Calculations on a substitutional S impurity complexed with a substitutional Ga impurity in diamond cubic Si (charge 0, spin 1/2, about C3v symmetry, nucleus: Si with 4 Si at 2.35 to 2.36 Å, 3.86 Å from the atom with the most spin, mean of 3 alike) with DFT-HSE06 (remark: probably depends on the cell's size; the isotropic part lacks core polarization) yield a principal ²⁹Si hyperfine value (smallest in size) of -10.0 MHz, a principal ²⁹Si hyperfine value (middle in size) of -10.3 MHz and a principal ²⁹Si hyperfine value (largest in size) of -12.0 MHz. With DFT-HSE06, we obtain for Mg on Si's site next to N on C's site in 4H-SiC [P63mc] (4H polytype, charge +1, spin 1, on the hexagonal site of C and the quasi-cubic site of Si, about Cs symmetry, nucleus: Si with 4 C at 1.87 to 1.90 Å, 1.87 Å from the atom with the most spin, mean of 2 alike) (remark: the isotropic part lacks core polarization) a principal ²⁹Si hyperfine value (smallest in size) of 10.2 MHz, a principal ²⁹Si hyperfine value (middle in size) of 12.3 MHz and a principal ²⁹Si hyperfine value (largest in size) of 12.5 MHz.